First-principles data

When a C atom (bonded to 3 H and Ga; one of 3 alike) of intact adsorbed GaMe3 on α-cristobalite SiO2(101) with 4.9 Q³ silanols/nm² (coverage 0.61 per nm²) is calculated with r²SCAN ΔSCF on r²SCAN+rVV10 geometries (remark: not checked against measurements), the core-level C 1s binding-energy shift (relative to C bonded to 3 H and Ga in gaseous GaMe3) is -0.77 eV, the initial-state part of the C 1s shift (relative to C bonded to 3 H and Ga in gaseous GaMe3) is -0.17 eV and the final-state (screening) part of the C 1s shift (relative to C bonded to 3 H and Ga in gaseous GaMe3) is -0.60 eV.